Calculations on the reaction MoOF4* → MoOF3* + F* on Mo(110) precovered with 10.7 NH per nm² (1.12 nm² cell) with harmonic transition-state theory on r2SCAN+rVV10//rev-vdW-DF2 (remark: the same calculation in rev-vdW-DF2 missed its lab check on clean surfaces' barriers; the barrier may be too high, as the path starts above the reactants' lowest state; the layer rearranges into a higher form than its reference, and a lower one may exist; may be too fast, as any rise to the separated fragments isn't counted) yield a log10 of the forward rate constant in s⁻¹ at 200 °C of 5.9, a log10 of the forward rate constant in s⁻¹ at 300 °C of 7.1, a log10 of the forward rate constant in s⁻¹ at 400 °C of 8.0 and a log10(sr) at 300 °C, with sr the reactive sticking coefficient without blocking by the layer of 0.0.

With harmonic transition-state theory on RPBE//rev-vdW-DF2, we obtain for NH3* → NH2* + H* on acac-precovered Ir(211) (1.6 acac/nm²) (1.82 nm² cell, acac: acetylacetonate) (remark: the layer rearranges into a lower form than its reference; the layer has a lower arrangement that the search missed; counts from the reactant's rearranged layer; the search may have missed a lower arrangement of the layer) a log10 of the forward rate constant in s⁻¹ at 200 °C of 2.5, a log10 of the forward rate constant in s⁻¹ at 300 °C of 4.4 and a log10 of the forward rate constant in s⁻¹ at 400 °C of 5.7.

Calculations on the reaction Ru(acac)2(CO)2* + O* → Ru(acac)2(CO)* + CO2* on Ru(10-11) (acac: acetylacetonate) with harmonic transition-state theory on rev-vdW-DF2 (remark: this method missed its lab check on barriers; the barrier may be far too high, as the path may not begin at the reactant's lowest pose; only an estimate, as no saddle converged) yield a log10 of the forward reaction rate per site in s⁻¹ at unit coverages and 200 °C of -6.1, a log10 of the forward reaction rate per site in s⁻¹ at unit coverages and 300 °C of -2.6, a log10 of the forward reaction rate per site in s⁻¹ at unit coverages and 400 °C of -0.1 and a log10 kb (s⁻¹ per site, unit coverages) at 300 °C of 1.0.

Calculations on the transfer of one hydrogen atom from HCOOH* to the surface, leaving COOH*, on Rh(111) initially covered with 1.9 EtCp groups/nm² (slab cell with a surface area of 1.57 nm²) with harmonic transition-state theory on r2SCAN+rVV10//rev-vdW-DF2 (remark: the same calculation in rev-vdW-DF2 missed its lab check on clean surfaces' barriers; the slab's lower magnetic state isn't used) yield a log10 of the forward rate constant in s⁻¹ at 200 °C of 8.8, a log10 of the forward rate constant in s⁻¹ at 300 °C of 9.5, a log10 of the forward rate constant in s⁻¹ at 400 °C of 10.0 and a log10 kb (s⁻¹ per site, unit coverages) at 300 °C of 1.9.